Computed values

At the PBEsol ΔSCF on r2SCAN geometries level, indium-site hafnium (Hf(In)) in IGZO [P2/m, monoclinic] (Ga and Zn ordered in rows, charge +1, on the In site with 6 O at 2.17 to 2.23 Å, atom: O with 1 Ga at 1.88 Å, 2 Zn at 2.00 Å and 1 Hf at 2.33 Å, 2.3 Å from the defect) (remark: such values missed their lab check) shows an O 1s binding energy shift with respect to the corresponding site in the pristine bulk of 0.36 eV and an O 1s core-level shift with respect to the site-averaged pristine bulk value of 0.46 eV.

At the HSE06 ΔSCF on r2SCAN+rVV10 geometries level, an O atom (in a molecule with no bond to the surface; bonded to H and C; donating an H bond to O) of intact adsorbed HCOOH on amorphous SiO2 with 4.1 OH groups/nm² (coverage 0.69 per nm²) (remark: not checked against measurements; one small patch, and a learned potential made the glass; the surface is metastable, as it has a lower form) shows a ΔEB(O 1s) referenced to gas-phase HCOOH (O bonded to H and C) of -0.68 eV.